r2SCAN+U predicts that the (0 1 0) facet of calcium cobalt oxide (Ca$_{2}$Co$_{3}$O$_{8}$) (P-1) (top layer O, then O and Ca) has a moment within spheres of topmost atoms (Co) of 0.63 μB.
r2SCAN+rVV10 gives P$_{2}$Se (P2$_{1}$/m) a volume of 21.3 Å³/atom.
r2SCAN with HSE06 band edges predicts that Mg on the Ca site in B1 quicklime has a transition level above valence band (+1/0) of 0.33 eV and a transition level below conduction band (+1/0) of 4.98 eV.
r2SCAN meta-GGA predicts that a defect pair of a Zr vacancy and Hf on the Zr site in monoclinic zirconium dioxide (P2$_{1}$/c) (remark: the host may rearrange around Hf_Zr–v_Zr(0); Hf_Zr–v_Zr can rearrange into a lower defect; the host may rearrange around v_Zr(0); v_Zr can rearrange into a lower defect) has a binding energy (positive if they attract) (Hf_Zr(0) + v_Zr(0) → Hf_Zr–v_Zr(0)) of 0.02 eV.